PET-OMAD-S (machine-learned potential) run on ordered Sc0.5In0.25Ga0.25N (space group R3m) finished: atomic volume = 11 Å³/atom
r2SCAN run on Al3 Cu1 Ti2 (space group R-3m), +1.5% biaxial strain in the (11-20) plane finished: atomic volume = 15 Å³/atom